Computed values

formula; space group; system; theory; remark; result
CsRbTlSb; Imm2; (010) surface, 12.4 Å film; hybrid DFT (HSE06); -; "mean distance to the nearest neighbour 3.374 Å; distance between the film's outermost nuclei 10.84 Å; shortest distance between two atoms 2.992 Å"
RhTeS2; R-3m, #166; (10-10) face, 10.2 Å thick film; DFT (r2SCAN); -; work function 5.0 eV
WAs; I41md; (110) surface, 7.1 Å film; r²SCAN+rVV10; doubtful: it includes the strain energy of another functional's geometry; surface energy 1.7 J/m²
Y8Ru; P-62m, #189; neutral Y vacancy (11-fold site), simulation box of 27 atoms; r²SCAN+SOC; -; density of states within about 0.4 eV of the Fermi level 1.265 states/eV per atom